| compound | space group | system | functional | net spin on the atom (in its Voronoi cell) [electrons] |
|---|---|---|---|---|
| baddeleyite-type hafnium oxide | - | (Nb_{Hf} + Va_{O}) complex, charge -1, spin 1, on the O site with 4 Hf at a mean 2.20 Å, about C1 symmetry, nucleus: Hf with 7 O at 2.04 to 2.28 Å, 3.32 Å from the atom with the most spin | r2SCAN on HSE06 geometries | 0.007 |
| 4H-silicon carbide | P63mc | (B_{C} + Si_{C}) complex, 4H polytype, charge 0, spin 1/2, on the quasi-cubic site of C and the quasi-cubic site of C, about C1 symmetry, nucleus: Si with 3 C at 1.88 to 1.89 Å and 1 B at 1.98 Å, 1.98 Å from the atom with the most spin | r2SCAN on HSE06 geometries | 0.081 |